DFT results

MnGaIrO6 (C2/c) was studied in r2SCAN+U, where its slope of ln(magnetic moment) vs. ln(volume) equals 0.98 and its hydrostatic bulk modulus equals 133 GPa.